Simulation summary

Ba1 O9 Si3 Ti1 (space group P6̄c2), (101̄0) in-plane biaxial strain of +1% by PET-OMat-S (machine-learned potential) → energy relative to the unstrained cell 1.788 meV/atom, mean in-plane stress, positive in tension 2.055 GPa
Au1 I1 Te1 (space group P2₁/c), +3% biaxial strain in (010), no Poisson relaxation by SevenNet-l3i5+D3(BJ) (machine-learned potential) (remark: doubtful: it relaxed to a cell whose proportions differ from the given one's by over 8%) → energy relative to the unstrained cell 8.523 meV/atom, mean in-plane stress, positive in tension 1.314 GPa
HgZn3S4 (space group Pm), +3% biaxial strain in the (010) plane, other dimensions held by Stillinger-Weber (force field) → energy relative to the unstrained cell 20.53 meV/atom, mean in-plane stress, positive in tension 4.863 GPa
ordered Hf₀.₅Ti₀.₅O₂ (space group I4̄m2), (001) in-plane biaxial strain of +1.6% by DFT-LDA → energy relative to the unstrained cell 5.739 meV/atom, mean in-plane stress, positive in tension 4.867 GPa
Cu1 Ni2 Sn1 (space group P3m1), (0001) in-plane biaxial strain of -1.5% by MACE-MPA-0 (machine-learned potential) → energy relative to the unstrained cell 5.724 meV/atom, mean in-plane stress, positive in tension -4.626 GPa
ordered InP₀.₇₅As₀.₂₅ (space group R3m), (0001) in-plane biaxial strain of -2% by GFN1-xTB (tight binding) → energy relative to the unstrained cell 7.586 meV/atom, mean in-plane stress, positive in tension -2.272 GPa
ordered Zr₀.₅Ti₀.₅O₂ (space group Cmmm), +0.75% [001] uniaxial strain by rigid-ion Morse (force field) → energy relative to the unstrained cell 0.683 meV/atom, uniaxial stress, positive in tension 2.509 GPa
Ba2 Hg3 O14 Pd7 (space group C2/m), -1.2% [001] uniaxial strain by PET-OMAD-S (machine-learned potential) → energy relative to the unstrained cell 0.837 meV/atom, uniaxial stress, positive in tension -1.598 GPa
ordered PdGe₀.₅Si₀.₅ (space group Pmn2₁), +1.5% [001] uniaxial strain, lateral dimensions fixed by SevenNet-0 (machine-learned potential) → energy relative to the unstrained cell 2.055 meV/atom, uniaxial stress, positive in tension 2.747 GPa
Ti3SeS2 (space group Cm), +1.6% uniaxial strain along [100] by DFT (PBEsol) → energy relative to the unstrained cell 3.473 meV/atom, uniaxial stress, positive in tension 4.589 GPa
CuPt-ordered In₀.₅Ga₀.₅As, (0001) in-plane biaxial strain of +1.2% by DFT (PBE) → energy relative to the unstrained cell 2.564 meV/atom, mean in-plane stress, positive in tension 1.282 GPa
InGaS2 (space group P-6m2), +1% biaxial strain in the (0001) plane by PET-OMAD-S+D3(BJ) (machine-learned potential) → energy relative to the unstrained cell 1.484 meV/atom, mean in-plane stress, positive in tension 1.055 GPa
TiMoCSi (space group R3m), +3.6% shear strain between [11-20] and [1-100] by PET-OMat-S (machine-learned potential) → energy relative to the unstrained cell 3.102 meV/atom, shear stress 2.125 GPa
Al2 Ga1 In1 O6 (space group Cm), -3% [100] uniaxial strain by DFT (PBEsol) → energy relative to the unstrained cell 4.454 meV/atom, uniaxial stress, positive in tension -3.935 GPa
cubic BTO, -1% [001] uniaxial strain by DFT (PBE) → energy relative to the unstrained cell 1.005 meV/atom, uniaxial stress, positive in tension -2.376 GPa
In4P2AsSb (space group R3m), +1.6% biaxial strain in the (0001) plane by DFT (PBE) → energy relative to the unstrained cell 4.676 meV/atom, mean in-plane stress, positive in tension 1.548 GPa
Al1 In2 N5 Sc2 (space group I4mm), +0.8% [001] uniaxial strain by PET-OMat-S (machine-learned potential) → energy relative to the unstrained cell 0.391 meV/atom, uniaxial stress, positive in tension 1.350 GPa
ordered InP₀.₂₅Sb₀.₇₅ (space group Pmm2), +3.6% [001] uniaxial strain by DFT (PBEsol) → energy relative to the unstrained cell 5.426 meV/atom, uniaxial stress, positive in tension 1.559 GPa
ordered Sc₂Se₁.₅Te₁.₅ (space group C2), strained +3.6% in shear between [010] and [001] by PET-OMAD-S (machine-learned potential) → energy relative to the unstrained cell 2.357 meV/atom, shear stress 0.878 GPa
2H-SnS2 (space group P-3m1), -0.5% biaxial strain in the (0001) plane by MACE-MPA-0+D3(BJ) (machine-learned potential) → energy relative to the unstrained cell 0.631 meV/atom, mean in-plane stress, positive in tension -0.925 GPa
Al2 B1 In1 P4 (space group P3m1), +1.5% [0001] uniaxial strain, lateral dimensions fixed by r2SCAN meta-GGA → energy relative to the unstrained cell 2.989 meV/atom, uniaxial stress, positive in tension 3.305 GPa
Ag1 Cl4 Sb1 (space group C2/m), (100) in-plane biaxial strain of +3% by vdW-DF-cx → energy relative to the unstrained cell 5.138 meV/atom, mean in-plane stress, positive in tension 0.999 GPa
GeSiO4 (space group C2221), +2.4% shear strain between [010] and [100] by DFT (PBE) → energy relative to the unstrained cell 0.697 meV/atom, shear stress 0.629 GPa
Ag2 K2 Se1 Te1 (space group P4mm), +2% biaxial strain in (001), no Poisson relaxation by PET-OMat-S (machine-learned potential) → energy relative to the unstrained cell 3.825 meV/atom, mean in-plane stress, positive in tension 0.996 GPa